DFT results

Formula	Space group	Method	net magnetic moment μ [μB/atom]
Co1 F6 Fe1	Imma, #74	r2SCAN+U	0.1
Bi2 Pb1 Se4	R-3m, #166	rev-vdW-DF2	0.0